We ran hybrid DFT (HSE06) on Be3ZnSe4 (space group P-43m) (remark: doubtful: it includes the strain energy of another functional's geometry) and found that its energy of mixing from ZnSe and BeSe in the F-43m structure is 30.26 meV/atom.